First-principles data

Sc3As2S (space group Immm) was studied in r2SCAN+D3(BJ), where its mean atomic volume equals 19 Å^3/atom.
Within evGW0@PBEsol, BeZn3S2Se2 (space group Amm2) is found to have a calculated energy band gap of 3.3 eV.
MgCoB (space group P4/nmm) was studied in DFT-HSE06, where its calculated energy band gap equals 0.0 eV.
Sn2O3 (space group C2/m) (-2% biaxial strain in the (001) plane) was studied in r2SCAN+D3(BJ), where its calculated energy band gap equals 1.5 eV.